Computed values

compound; symmetry; case; functional; remark; result
Ga2Al3N5; I4/mmm; +2.4% shear strain between [110] and [001]; r2SCAN; -; "lowest q = 0 optical phonon frequency ν_opt (minus sign if imaginary) 146.4 cm⁻¹; average lattice thermal conductivity at 300 K 24.13 W/mK; basal-plane (⊥ c) lattice thermal conductivity at T = 300 K 26.69 W/mK; directionally averaged lattice thermal conductivity at 300 K without isotope scattering 24.28 W/mK"
HgAl2Se2; R-3m, no. 166; -; PET-OMAD-S (machine-learned potential); doubtful: it relaxed to a cell whose proportions differ from the given one's by over 8%; lowest q = 0 optical phonon frequency ν_opt (minus sign if imaginary) 18.90 cm⁻¹
Al2B4As5P; Cm, no. 8; -; PET-OMat-S (machine-learned potential); -; volume 16 Å³/atom
Ba2NiSi3; Pmm2, no. 25; -; MS-PBEl; -; mean density of states in a window of roughly ±0.2 eV centred on E_F 0.530 states/eV per atom
Ta2NbSb; Ama2, no. 40; -; TM; -; mean density of states in a window of roughly ±0.2 eV centred on E_F 0.458 states/eV per atom
Cs2MoOCl5; I4mm, no. 107; -; PBEsol+SOC; -; total magnetic moment per atom 0.1 Bohr magnetons per atom
NaLaHf2O6; R3, no. 146; -; vdW-DF-C09; -; effective mass of electrons 2.22 mₑ
CsMgCuSe2; Cmme, no. 67; -; PBEsol; -; bulk modulus K 22 GPa